Relaxed structures from a DFT study of the aqueous cleavage of the Y-O bond of YF2(H2O)-OY(OH)2(H2O) (a cluster model of Y2O3) by H2O2 (keeping its O-O bond); 3 further explicit waters

They can include metastable forms and fragments. Learned potentials proposed many of the starting structures.

An intermediate (2 F, 14 H, 10 O and 2 Y atoms, singlet), relaxed in B3LYP-D4 in a continuum of water:
28
pbc="F F F"
O -0.445 -0.394 -2.781
Y 0.618 0.921 -1.085
O -1.611 1.355 -0.457
O 0.848 2.103 0.915
O 0.566 -1.042 0.036
Y -0.697 -1.263 1.923
O 1.554 -1.716 2.789
F -1.185 -2.514 3.583
F -2.296 -2.121 0.689
O -0.456 0.849 2.652
O -1.8 0.675 2.022
O 2.962 0.405 -1.02
O -2.77 -0.945 -1.559
O 1.15 2.357 -2.564
H -0.6 0.048 -3.63
H -2.204 0.711 -0.902
H 3.326 -0.092 -0.27
H 1.745 2.271 1.241
H 1.686 -1.713 3.751
H 2.271 -1.171 2.428
H -1.715 1.147 0.546
H -2.648 -1.463 -0.713
H 3.622 1.082 -1.239
H 1.051 -1.809 -0.295
H -3.608 -1.234 -1.95
H 0.324 1.604 1.688
H -1.337 -0.695 -2.458
H 1.649 2.641 -3.338

An intermediate (2 F, 14 H, 10 O and 2 Y atoms, singlet), relaxed in B3LYP-D4 in a continuum of water:
28
pbc="F F F"
O -0.425 0.239 -2.605
Y 1.253 0.941 -1.065
O -0.352 2.6 -0.636
O 1.608 1.543 1.189
O 0.436 -0.912 -0.059
Y -1.611 -0.633 1.001
O -0.629 -1.876 2.887
F -3.527 -1.051 1.879
F -2.389 -0.303 -1.044
O -0.654 1.04 2.19
O -1.665 1.616 1.257
O 3.291 -0.338 -0.867
O -1.781 -3.042 0.356
O 2.329 1.973 -2.594
H -0.694 0.862 -3.297
H -0.965 2.78 -1.364
H 4.143 0.092 -1.045
H 1.844 2.465 1.369
H -0.979 -2.759 3.084
H -0.613 -1.409 3.737
H -0.937 2.229 0.165
H -1.337 -3.298 -0.468
H 3.427 -0.882 -0.075
H 0.524 -1.746 -0.54
H -2.678 -3.406 0.284
H 0.679 1.374 1.655
H -1.252 0.024 -2.073
H 2.953 1.876 -3.322

An intermediate (2 F, 14 H, 10 O and 2 Y atoms, singlet), relaxed in B3LYP-D4 in a continuum of water:
28
pbc="F F F"
O -3.477 1.18 0.96
Y -1.232 0.945 0.178
O -1.926 -1.329 0.452
O -0.075 0.164 2.083
O 1.091 0.735 -0.569
Y 1.704 -1.711 -0.792
O 0.204 -1.227 -2.552
F 2.449 -3.434 -1.766
F 3.694 -0.99 -0.272
O 1.172 -1.928 1.366
O 0.206 -2.704 0.528
O -1.09 3.042 0.365
O 3.169 1.279 0.952
O -1.57 0.526 -1.964
H -3.775 1.988 1.406
H -2.478 -1.683 -0.26
H -1.309 3.955 0.578
H 0.575 0.78 2.452
H -0.537 -0.53 -2.371
H -0.208 -1.964 -3.026
H -1.076 -1.928 0.486
H 1.795 1.091 0.055
H 3.52 0.416 0.608
H 1.22 1.196 -1.415
H 3.001 1.133 1.895
H 0.454 -0.701 1.831
H -3.94 0.444 1.391
H -1.562 1.255 -2.6

An intermediate (2 F, 14 H, 10 O and 2 Y atoms, singlet), relaxed in B3LYP-D4 in a continuum of water:
28
pbc="F F F"
O -0.517 -0.272 -2.751
Y 0.513 0.995 -1.03
O -1.491 1.673 -0.325
O 1.163 1.958 1.046
O 0.501 -0.986 0.103
Y -0.75 -1.226 1.971
O 1.487 -1.643 2.836
F -1.222 -2.488 3.613
F -2.364 -2.019 0.752
O -0.566 0.904 2.676
O -1.882 0.826 2.006
O 2.803 0.225 -1.394
O -2.594 -1.644 -1.82
O 1.113 2.57 -2.373
H -0.809 0.2 -3.546
H -2.271 1.465 -0.857
H 3.237 -0.365 -0.757
H 0.489 1.619 1.729
H 1.621 -1.687 3.797
H 2.199 -1.075 2.499
H -1.732 1.229 1.037
H -2.507 -1.808 -0.842
H 3.489 0.844 -1.692
H 1.107 -1.69 -0.164
H -2.709 -2.519 -2.22
H 1.152 2.925 1.105
H -1.301 -0.815 -2.44
H 1.843 2.803 -2.957

An intermediate (2 F, 14 H, 10 O and 2 Y atoms, singlet), relaxed in B3LYP-D4 in a continuum of water:
28
pbc="F F F"
O 3.209 1.653 1.2
Y 1.365 1.223 0.252
O -0.744 1.466 -0.909
O 1.156 3.63 -0.035
O 1.092 -0.9 0.992
Y -0.533 -2.232 0.184
O 0.427 -1.587 -1.891
F -1.519 -2.393 2.11
F 0.299 -4.188 0.262
O -2.36 -0.003 1.464
O -2.089 -0.472 0.102
O -2.251 -3.203 -1.235
O -0.257 1.612 2.023
O 1.956 0.471 -1.751
H 3.988 2.096 1.551
H -0.694 1.339 -1.868
H 0.524 3.99 -0.677
H 1.948 4.187 -0.1
H -1.334 0.707 -0.553
H -0.126 -1.523 -2.684
H -2.19 -0.829 1.983
H 2.881 0.242 -1.917
H -2.331 -4.165 -1.331
H -3.158 -2.864 -1.179
H -0.579 2.521 2.117
H -1.066 1.051 1.868
H 1.324 -1.051 1.919
H 1.061 -0.775 -1.899

An intermediate (2 F, 14 H, 10 O and 2 Y atoms, singlet), relaxed in B3LYP-D4 in a continuum of water:
28
pbc="F F F"
O 1.232 0.724 2.123
Y 0.335 -0.993 1.004
O 1.824 -2.821 1.357
O -0.937 -1.846 2.458
O -1.282 0.809 0.404
Y -0.296 2.306 -1.337
O 0.887 2.721 0.625
F -2.289 2.879 -1.776
F 0.553 4.042 -2.189
O -0.404 0.294 -2.574
O 0.969 0.829 -2.467
O 2.149 -0.452 -0.501
O -3.053 -0.805 -0.689
O -0.579 -1.671 -0.965
H 0.91 0.904 3.017
H 2.506 -3.049 0.706
H 2.837 0.13 -0.145
H -1.382 -2.353 3.143
H 1.062 1.926 1.286
H 1.688 3.264 0.597
H 1.521 -3.659 1.74
H -0.425 -0.54 -1.956
H 1.751 0.036 -1.292
H -2.09 0.339 0.032
H -3.398 -0.497 -1.541
H -2.206 -1.297 -0.904
H -1.577 1.298 1.189
H -0.307 -2.519 -1.344

An intermediate (2 F, 14 H, 10 O and 2 Y atoms, singlet), relaxed in B3LYP-D4 in a continuum of water:
28
pbc="F F F"
O -3.65 1.436 0.605
Y -1.639 0.721 0.37
O -2.123 -1.446 0.349
O -0.652 0.034 2.457
O 0.872 0.89 0.066
Y 1.858 -1.427 -0.325
O 0.339 -1.161 -2.164
F 2.765 -3.207 -1.014
F 3.513 -0.712 0.818
O 0.838 -1.94 1.625
O 0.068 -2.686 0.61
O -1.063 2.937 1.217
O 3.029 -0.064 -2.002
O -1.262 0.817 -1.812
H -3.978 2.336 0.73
H -2.755 -1.788 0.997
H -1.681 3.387 1.816
H -0.082 0.673 2.91
H -0.325 -0.38 -2.078
H -0.202 -1.947 -2.33
H -0.846 -2.184 0.531
H 1.309 1.293 0.834
H 3.995 0.011 -1.949
H 1.094 1.462 -0.689
H 2.829 -0.231 -2.936
H -0.054 -0.749 2.205
H -0.178 3.111 1.575
H -2.018 0.815 -2.416

An intermediate (2 F, 14 H, 10 O and 2 Y atoms, singlet), relaxed in B3LYP-D4 in a continuum of water:
28
pbc="F F F"
O -2.865 2.27 1.009
Y -0.574 1.6 0.612
O -1.834 -0.484 0.193
O -0.051 0.41 2.428
O 1.339 0.831 -0.336
Y 1.371 -1.3 -1.111
O -0.568 -0.778 -2.136
F 0.645 -3.335 -0.833
F 2.584 -1.285 -2.839
O 0.876 -1.62 1.343
O -0.242 -2.542 1.457
O 0.006 3.562 1.123
O 3.519 -1.837 -0.078
O -1.116 1.733 -1.747
H -3.601 1.75 0.65
H -1.53 -0.723 -0.73
H 0.112 4.473 1.412
H 0.549 0.784 3.087
H -2.035 1.939 -1.975
H -0.934 -1.306 -2.859
H -1.513 -1.227 0.744
H -0.083 -3.08 0.634
H 4.238 -2.237 -0.592
H 1.75 1.454 -0.953
H 3.528 -2.284 0.783
H 0.508 -0.752 1.858
H -3.129 3.2 0.926
H -0.949 0.785 -2.071

The products' complex (2 F, 14 H, 10 O and 2 Y atoms, singlet), relaxed in B3LYP-D4 in a continuum of water:
28
pbc="F F F"
O 0.923 1.956 2.254
Y 2.026 1.659 0.152
O 2.037 0.342 -1.62
O -1.435 -3.48 -0.578
O 0.086 2.456 -0.559
Y -1.355 -1.236 0.443
O -0.196 -0.907 -1.617
F 0.588 -1.883 1.152
F -2.625 -2.233 1.823
O -1.781 1.092 0.493
O -1.199 0.596 1.755
O 3.633 3.055 0.019
O -3.254 -1.042 -1.077
O 2.626 -0.34 1.303
H 0.045 1.449 2.119
H 0.711 -0.418 -1.642
H 3.924 3.672 -0.663
H -2.234 -4.016 -0.458
H 1.859 -0.987 1.28
H -0.714 -0.562 -2.359
H 2.774 -0.267 -1.77
H -0.056 2.495 -1.516
H -1.02 1.657 0.049
H -1.218 -3.544 -1.521
H -3.8 -1.827 -1.243
H -3.88 -0.315 -0.928
H 0.677 2.868 2.472
H 2.86 -0.238 2.239

The reactants' complex (2 F, 14 H, 10 O and 2 Y atoms, singlet), relaxed in B3LYP-D4 in a continuum of water:
28
pbc="F F F"
O -2.202 2.905 2.224
Y -1.156 1.44 1.087
O -2.369 1.726 -0.894
O 0.715 1.996 0.074
O -1.442 -0.743 0.601
Y 0.374 -2.034 0.214
O 2.008 -0.265 0.05
F -0.479 -3.965 0.212
F 0.815 -1.854 2.331
O 0.335 1.704 -2.59
O -0.837 0.834 -2.649
O -0.041 -1.44 -2.01
O 2.35 -3.183 -0.566
O 0.042 0.546 2.951
H -3.012 3.047 2.727
H -2.663 2.618 -1.131
H 1.581 0.655 0.072
H 0.482 1.83 -1.61
H -1.758 1.372 -1.688
H 2.694 -0.257 0.733
H 1.234 2.789 0.269
H -0.38 0.564 3.823
H 0.554 -1.754 -2.706
H -0.369 -0.466 -2.293
H 3.039 -2.705 -1.055
H 2.302 -4.065 -0.967
H -2.173 -0.906 -0.014
H 0.358 -0.39 2.805
